Simulation summary

compound; space group; system; theory; remark; E_form [eV per atom]
Nb2Fe; I4/mcm; -; DFT-HSE06; doubtful: it includes the strain energy of another functional's geometry; 0.41
Ba4CuAgO8; Cmmm; -; DFT-PBEsol; -; -1.79
Hf4Ta3C7; C2/m; -; DFT-PBEsol; -; -0.92
Ba2AuP; R3m; -; DFT-PBEsol; -; -0.82
MgHgTe2; Pmn2_1; -; WC; -; -0.48
CsRb3Ge2Cl6Br2; Amm2; -; DFT (LDA); doubtful: it includes the strain energy of another functional's geometry; -1.77
Y2CuAl3; Cm; -; DFT-HSE06; doubtful: it includes the strain energy of another functional's geometry; -0.53
In4Al3GaN2As6; Cm; -; DFT-HSE06; doubtful: it includes the strain energy of another functional's geometry; -0.37
Zn2Sn2P3Sb; C2; -; DFT-PBEsol; -; -0.12
CoPtSe4; P2/m; sheet, 1L nanosheet; DFT-r2SCAN; doubtful: it includes the strain energy of another functional's geometry; -0.29
TaNb5S8; Pm; -; PET-MAD-S 1.6 (machine-learned potential); -; -1.32
Sr6InAl; I4/mmm; -; TM; doubtful: it includes the strain energy of another functional's geometry; -0.11